- (112̄0) ScCuIn surface in P6₃/mmc, 9.0 Å thick: HISS (remark: doubtful: it includes the strain energy of another functional's geometry) surface formation energy 1.45 J m⁻²
- (110) Co₂Pt₂Cu surface in Imm2, 8.5 Å thick: r2SCAN surface formation energy 1.63 J m⁻²